Calculated properties

Calculations on ordered In0.4Al0.6As (space group #44) with DFT-PBEsol yield an average volume per atom of 24.8 Å3/atom. Calculations on the (11-20) surface of wurtzite MgTe (9.1 Å film) with PET-MAD-S 1.6 (machine-learned potential) yield a γ_surf of 0.34 J/m2.